With hybrid DFT (HSE06), we obtain for tetragonal BaTiO3 (P4mm) an a_cubic (HSE06) of 3.977 Å, a lowest IR-active phonon frequency in HSE06 of -245 cm⁻¹, negative if imaginary, a HSE06 depth of the deepest polar energy well of 56.5 meV per formula unit, a polarization at the double-well minimum (HSE06) of 49.1 μC cm⁻² and a polar-mode effective charge (HSE06) of 9.59 e.